Simulation summary

We ran ωB97X-D3(BJ) on the gas-phase protolysis AlH(CH3)2 + HN(CH3)2 → Al(N(CH3)2)(CH3)2 + H2 and found that its distance between the Al and H atoms of the reacting bond in the first reactant is 1.59 angstrom, its first-reactant Mayer bond order for the Al–H bond that undergoes reaction is 0.94, its Hirshfeld charge of Al in the first reactant is 0.55 e, its second reactant's reacting H–N bond length is 1.01 angstrom and its second-reactant Mayer bond order for the H–N bond that undergoes reaction is 0.98.